Calculated properties

* Hf3NbAl2 [P-3m1]: PET-MAD-S 1.6 (machine-learned potential) volume 19.0 Å³/atom
* HfS4Se4Sn3 [Cm]: HSE06+D3 calculated smallest direct gap 1.351 eV
* C3MoTi3 (001) surface [Cmcm], 10.7 Å film: DFT-LDA calculated band gap 0.00 eV
* Ba4S12Sn3Te [Pm]: GGA-PBEsol median energy of the optical transitions 4.577 eV, energy of mixing from BaTeS3 and BaSnS3 in the Pnma structure 11.56 meV/atom
* CdHgZnSe3 [Cm], (010) surface, 6.3 Å film: SCAN+rVV10 electron affinity 4.25 eV
* MgYRh [P-62m], (10-10) surface, 12.5 Å film: optB88-vdW density of states within about 0.2 eV of the Fermi level 0.466 states/eV per atom
* Sb2SnTe4 [R-3m]: PBE0+SOC calculated widest gap near the Fermi level 0.643 eV, calculated gap between filled and empty levels 0.643 eV
* Cd4MgTe7Zn2 [Imm2], neutral native tellurium interstitial, 28-atom cell: HSE06 hybrid DFT calculated widest gap near the Fermi level 1.169 eV, calculated gap between filled and empty levels 1.169 eV